Calculated properties

| Compound | Space group | Case | Functional | Remark | Result |
|---|---|---|---|---|---|
| Nb in place of one Co atom 0.9 Å below the Co/Si-terminated CoSi(100) surface | - | - | r2SCAN+rVV10 on rescaled rev-vdW-DF2 geometries | the same calculation in rev-vdW-DF2 missed its lab check on pure metals; the slab may have a lower magnetic state | E_seg (vs. equivalent site 4.3 Å deep, negative when this site is preferred) -2.05 eV |
| HfN | Fm-3m | W_Hf at the (111) CTB with a cation twin plane | r2SCAN | not checked against measurements; the reference site may not be converged | segregation energy at the site closest to the fault plane (negative = bound) 0.299 eV; segregation energy at the lowest-energy site near the fault (negative = bound) -0.031 eV; change in fault energy per 1% of sites, estimated for a dilute random solid solution 1.9 mJ/m² |
| Nb-substituted CoSi2(110) (one Co replaced in the terminating Co/Si plane) | - | - | rev-vdW-DF2 | this method missed its lab check on pure metals; reference state: metastable, as the impurity lies lower away from the site | E_seg (vs. equivalent site 3.8 Å deep, negative when this site is preferred) -1.20 eV |
| Hf | P63/mmc | Ru on Hf's site at the I2 stacking fault on (0001) | RPBE on r2SCAN geometries | not checked against measurements; a lower structure may be missing | segregation energy at the site closest to the fault plane (negative = bound) 0.012 eV; segregation energy at the lowest-energy site near the fault (negative = bound) -0.146 eV |
| Ru | P6_3/mmc | interstitial O atom at a coherent twin interface on the (10-11) plane | RPBE on r2SCAN geometries | not checked against measurements | segregation energy for the most stable site in the planar fault, with negative values meaning binding -0.746 eV |
| CdS | P6_3mc | O_S at the (0001) I2 stacking fault, charge 0 | r2SCAN | not checked against measurements | segregation energy at the site closest to the fault plane (negative = bound) 0.028 eV; segregation energy at the lowest-energy site near the fault (negative = bound) 0.001 eV; change in fault energy per 1% of sites, estimated for a dilute random solid solution 0.2 mJ/m² |
| SiC | P6_3mc | interstitial Li at the (5,3) triple Shockley stacking fault on the (0001) plane, 4H polytype, Zhdanov numbers counted towards the Si face, charge +1 | r2SCAN (VASP) | not checked against measurements; uncertain by about 0.01 eV from the potential step across the fault | fault segregation energy, minimum-energy site near the middle of the polar fault, negative for attraction, relative to the guest's lower-energy side 0.066 eV |
| Pt | Fm-3m | substitutional Nb on the Pt site at the maximum of the generalized stacking fault energy (GSFE) curve for 1/6[11-2] slip on the (111) plane | PBEsol on r2SCAN geometries | not checked against measurements | segregation energy at the site closest to the fault plane (negative = bound) -0.073 eV; segregation energy at the lowest-energy site near the fault (negative = bound) -0.092 eV |
| substitutional B at a top-layer Al site of the Al-terminated NiAl(100) surface | - | - | BEEF-vdW on rescaled rev-vdW-DF2 geometries | the same calculation in rev-vdW-DF2 missed its lab check on pure metals | E_seg (vs. equivalent site 5.7 Å deep, negative when this site is preferred) -1.17 eV |